Computed values

| compound | space group | system | theory | substitution energy [eV] |
|---|---|---|---|---|
| cubic ordered ThAs$_{0.25}$P$_{0.75}$ | Im$\bar{3}$m | Sn substitutional on As, on 1 of 4 sublattice sites | r²SCAN | 2.53 |